## ordered W0.6Mo0.4 [#12]
PBEsol results
cell volume per atom: 15.6 Å3/atom

## Cd5ZnS3Se3 [#156]
Stillinger-Weber (force field) results
cell volume per atom: 25.4 Å3/atom

## 2H-SnS2 [#164], biaxially strained by -2.4% in the (0001) plane
r2SCAN+D3(BJ) results
cell volume per atom: 22.2 Å3/atom

## InGa3As4 [Amm2], +4.5% biaxial strain in the (001) plane
SevenNet-0 (machine-learned potential) results
cell volume per atom: 26.2 Å3/atom

## B2 CoAl [#221], under 5 GPa pressure
PBEsol results
cell volume per atom: 11.0 Å3/atom

## ordered W0.75Mo0.25O3 [#75], biaxially strained by -1% in the (001) plane
PBEsol results
cell volume per atom: 13.3 Å3/atom

## WMo2GeSi5 [Cm]
PBEsol results
cell volume per atom: 13.6 Å3/atom

## SrFBr [#194]
PBE results
cell volume per atom: 23.7 Å3/atom